| formula | space group | case | theory | remark | result |
|---|---|---|---|---|---|
| MgCoCuO<sub>3</sub> | Pmn2<sub>1</sub> | - | r²SCAN | doubtful | net spin moment 0.66 μB per atom |
| Fe<sub>13</sub>Ga<sub>3</sub> | Amm2 | Zn<sub>Ga</sub> defect (next to 12 Fe and 2 Ga), 1 in 6 | PET-OMat-S (machine-learned potential) | - | substitutional energy 0.53 eV |
| CaInF<sub>6</sub> (001) surface | Fm-3m | 4.3 Å film | r²SCAN | - | vacuum work function 9.66 eV |
| Ga<sub>2</sub>GeBi | I-42d | - | r²SCAN | - | N(E) within ~0.4 eV of E<sub>F</sub> 0.466 states/eV per atom |
| In<sub>2</sub>Al<sub>3</sub>P<sub>3</sub>As<sub>2</sub> | Imm2 | - | HSE06 | - | calculated band gap 1.97 eV |
| ZrRuCo<sub>2</sub>B | P4/mmm | - | r²SCAN | - | N(E) within ~0.4 eV of E<sub>F</sub> 0.378 states/eV per atom; spin polarization near the Fermi level -36.37 %; maximum site-projected spin moment 0.782 μ_B |
| Ba<sub>3</sub>OS<sub>2</sub> | P-3m1 | neutral V<sub>O</sub> defect, 24-atom cell | r²SCAN | - | average displacement of first-nearest-neighbor atoms away from the defect site 0.148 angstrom; maximum host-atom displacement 0.150 angstrom |
| NbNiTe<sub>5</sub> | P2<sub>1</sub>/m | Co<sub>Ni</sub> defect, 1 in 4 | r2SCAN+rVV10 | - | substitutional energy 0.44 eV |
| PaCl<sub>4</sub> (protactinium tetrachloride) | I4<sub>1</sub>/amd | (001)-oriented surface, 5.6 Å film | r²SCAN | - | maximum site-projected spin moment 1.130 μ_B |
| BaMg<sub>5</sub>Au<sub>2</sub> | Immm | - | PET-OMAD-S (machine-learned potential) | - | modulus of rigidity (Hill average) 17.41 GPa; VRH-averaged elastic modulus E 45.68 GPa; Poisson's ratio (Hill) 0.312; longitudinal wave velocity of the polycrystalline aggregate 3.368 km/s; transverse acoustic velocity v<sub>T</sub> in polycrystalline form 1.762 km/s; θ<sub>D</sub>^el 203.0 K |
| Ga<sub>2</sub>Al<sub>2</sub>TeSe<sub>5</sub> | P1 | - | HSE06 | - | formation enthalpy -0.77 eV per atom |
| Cu<sub>2</sub>Al<sub>3</sub> | P-3m1 | Sb<sub>Al</sub> defect (6-fold site), 1 in 18 | r²SCAN | - | N(E) within ~0.4 eV of E<sub>F</sub> 0.247 states/eV per atom |